Calculated properties

optB88-vdW//rev-vdW-DF2 predicts that the reaction cyclo[C(C(CH3)2)CHCHC(CH3)CHCH]* + O* → cyclo[C(C(CH2)(CH3))CHCHC(CH3)CHCH]* + OH* on Ru(10-11) (remark: not checked against measurements) has a ΔE of reaction with adsorbates at infinite separation of 0.03 eV.
r2SCAN+rVV10//rev-vdW-DF2 predicts that loss of one H from BH₂OC(CH₃)(CHC(CH₃)(O))* to form BHOC(CH₃)(CHC(CH₃)(O))* and H* on molybdenum (321) (remark: not checked against measurements) has a ΔE of reaction with adsorbates at infinite separation of -0.67 eV.
rev-vdW-DF2 gives the reaction Al(CH3)Cl* → AlCl* + CH3* on Al-terminated θ-CuAl2(001) (remark: this method puts whole depositions too far uphill) a ΔE of reaction with adsorbates at infinite separation of 0.33 eV.
RPBE//rev-vdW-DF2 gives the reaction C2* → 2 C* on Ni/Si-terminated NiSi(010) (axes b < a < c) (remark: not checked against measurements; the surface itself rearranges) a ΔE of reaction with adsorbates at infinite separation of 0.03 eV.
RPBE//rev-vdW-DF2 predicts that *Rh(CH₂CHCH₂) → *Rh(CH₂CHCH) + *H over Rh(211) (remark: this method puts whole depositions too far uphill) has a ΔE of reaction with adsorbates at infinite separation of 0.04 eV.
RPBE//rev-vdW-DF2 gives the reaction Al(CH3CH(CH2)CH3)3Cl* + NiCl* → Al(CH3CH(CH2)CH3)2Cl* + Ni(CH3CH(CH2)CH3)Cl* on Al/Ni-terminated NiAl(110) (remark: this method puts whole depositions too far uphill) a ΔE of reaction with adsorbates at infinite separation of -0.95 eV.
HSE06-D3(BJ)//r2SCAN+rVV10 with a CCSD(T) cluster correction gives the etch step (*Si)GeHCl2 → *SiH + GeCl2(g) (GeCl2 leaving) on H-Si(111) surface with each top Si atom singly terminated (1.15 nm² surface cell) (remark: not checked against measurements) a reaction energy (to the adsorbed products, before desorption) of 0.62 eV.
rev-vdW-DF2//r2SCAN+rVV10 predicts that the reaction Ru(dmpd)* + H2 → RuH* + Hdmpd on amorphous SiO2 with 4.1 OH per nm², carrying the product of O-H* + Ru(dmpd)2 → O-Ru(dmpd)* + Hdmpd (1.45 nm² cell) (remark: not checked against measurements; one patch of a glass that a learned potential made; the precursor's own reaction is doubtful; the slab has a lower form) has a reaction energy from the separated reactants to the adsorbed products of -0.23 eV, a ΔE_r for non-interacting reactants going to non-interacting products of 2.83 eV and a gaseous product desorption energy of 3.07 eV.
rev-vdW-DF2//r2SCAN+rVV10 predicts that the etch step Cl2(g) → Cl (on 1 Ge) + Cl (on 1 Si) (Cl2 breaking its Cl-Cl bond) on bare Si0.5Ge0.5(100), with buckled dimers (p(2×2)) (1.22 nm² cell) (remark: not checked against measurements; one random arrangement of the alloy) has an energy of reaction (infinitely separated reactants to product) of -4.32 eV.
optB88-vdW//rev-vdW-DF2 gives the reaction C2H5* → CH3* + CH2* on Si-terminated CoSi2(111) (remark: not checked against measurements) a ΔE of reaction with adsorbates at infinite separation of 0.20 eV.
rev-vdW-DF2 gives the step AlCl(ad) + H(ad) → HCl(ad) + Al(ad) on the Ni (111) facet (remark: this method puts whole depositions too far uphill) a ΔE of reaction with adsorbates at infinite separation of 2.23 eV.